Calculated properties

r²SCAN gives the (112) tetragonal V$_{3}$Tc$_{2}$ surface [No. 139] an E$_{vac}$ − E$_{F}$ of 4.24 eV. r²SCAN gives the (100) orthorhombic TaOsIr surface [No. 62] an E$_{vac}$ − E$_{F}$ of 4.61 eV. r2SCAN+rVV10 predicts that the (01$\bar{1}$8) rhombohedral ThNi$_{3}$ surface [No. 166] (without spin polarization) has an E$_{vac}$ − E$_{F}$ of 3.66 eV. r²SCAN gives the (001) orthorhombic TiPdSi surface [No. 62] an E$_{vac}$ − E$_{F}$ of 4.24 eV. r²SCAN predicts that the (010) orthorhombic Ac$_{3}$GeS$_{2}$ surface [No. 71] has an E$_{vac}$ − E$_{F}$ of 2.34 eV. r²SCAN predicts that the (20$\bar{1}$) triclinic ordered NiGe$_{0.125}$Si$_{0.875}$ surface [No. 2] (without spin polarization) has an E$_{vac}$ − E$_{F}$ of 5.00 eV. r²SCAN predicts that the (0001) hexagonal Hf$_{5}$GaGe$_{3}$ surface [No. 193] has an E$_{vac}$ − E$_{F}$ of 3.95 eV. r²SCAN predicts that the (11$\bar{2}$0) rhombohedral Zr$_{4}$CuAl$_{7}$ surface [No. 166] has an E$_{vac}$ − E$_{F}$ of 4.22 eV. r²SCAN predicts that the (001) tetragonal Hf$_{2}$N surface [No. 141] has an E$_{vac}$ − E$_{F}$ of 3.39 eV. r²SCAN predicts that the (100) monoclinic Ru$_{2}$Ir$_{2}$Si$_{3}$P surface [No. 14] has an E$_{vac}$ − E$_{F}$ of 4.79 eV. r²SCAN gives the (10$\bar{1}$2) hexagonal Hg$_{3}$Al$_{2}$C surface [No. 194] an E$_{vac}$ − E$_{F}$ of 3.85 eV. r²SCAN gives the (1$\bar{2}$0) triclinic Ni$_{4}$Pt$_{7}$ surface [No. 2] an E$_{vac}$ − E$_{F}$ of 5.30 eV. r²SCAN gives the (211) surface of V7Ir [I4/mmm] an E$_{vac}$ − E$_{F}$ of 3.86 eV. r²SCAN predicts that the (113) tetragonal Ti$_{2}$Os$_{4}$SnSi surface [No. 123] has an E$_{vac}$ − E$_{F}$ of 4.42 eV. r²SCAN predicts that the (001) orthorhombic Ac$_{3}$Cu$_{4}$Si$_{4}$ surface [No. 59] has an E$_{vac}$ − E$_{F}$ of 2.33 eV. r²SCAN gives the (107) surface of VW4 [I4/mmm] an E$_{vac}$ − E$_{F}$ of 4.50 eV. r²SCAN gives the (110) cubic LiHf$_{3}$N$_{4}$ surface [No. 221] an E$_{vac}$ − E$_{F}$ of 2.80 eV. r2SCAN+rVV10 predicts that the (0001) hexagonal Tl$_{2}$Zr$_{4}$Te$_{5}$ surface [No. 194] has an E$_{vac}$ − E$_{F}$ of 2.88 eV. r2SCAN+rVV10 predicts that the (120) orthorhombic Co$_{2}$GeSe surface [No. 31] has an E$_{vac}$ − E$_{F}$ of 4.80 eV. r²SCAN predicts that the (411) tetragonal V$_{5}$Si$_{3}$ surface has an E$_{vac}$ − E$_{F}$ of 4.28 eV. r²SCAN predicts that the (0001) surface of Ni3Sn-type LaAl3 [P63/mmc] has an E$_{vac}$ − E$_{F}$ of 3.35 eV. r2SCAN+D4 predicts that the (0001) rhombohedral Sb$_{4}$Te surface [No. 166] has an E$_{vac}$ − E$_{F}$ of 4.14 eV. r2SCAN+rVV10 gives the (041) orthorhombic SrSn$_{2}$Bi surface [No. 63] an E$_{vac}$ − E$_{F}$ of 3.89 eV. r²SCAN predicts that the (10-10) surface of Re3Ir [P63/mmc] has an E$_{vac}$ − E$_{F}$ of 4.89 eV.